Ge2Si (#20)
functional: DFT (PBE)
remark: doubtful: it includes the strain energy of another functional's geometry
mixing energy relative to Ge and Si in the P43212 structure: 29.09 meV per atom

ordered Si0.5Ge0.5 (#4)
functional: MACE-MPA-0 (machine-learned potential)
mixing energy relative to Ge and Si in the P43212 structure: 38.51 meV per atom